First-principles data

[rVV10] CoCrTe (Cmcm, No. 63), at 4 GPa: density of states within about 0.2 eV of the Fermi energy = 0.585 states/eV per atom, Hill-averaged shear modulus GH = 51.53 GPa, VRH-averaged elastic modulus E = 128.2 GPa, νH = 0.244
[PET-OMAD-S (machine-learned potential)] W4Ta3Mo9 (Pm-3m): cell volume per atom = 15.8 Å3/atom